First-principles data

crystal & space group & functional & result \\
\hline
Ga₄Al₂PAs₅ & Cm & PET-OMat-S (machine-learned potential) & formation energy from the elements -0.40 eV/atom \\
HAsTe₃ & R3̄ & PBE+D3(BJ) & mass density 6.704 g/cm^3; mean nearest-neighbor separation 2.385 Å; unit cell dimension a 7.145 Å; lattice parameter c 15.42 Å; average distance from the Te site to its first coordination shell 2.260 Å \\